AgSn3 in P-6m2 was studied in PET-OMat-S (machine-learned potential), where its volume equals 25 Å³ per atom.
Within DFT-r2SCAN, AuCuSn2 in P-3m1 is found to have a formation energy of -0.1 eV per atom.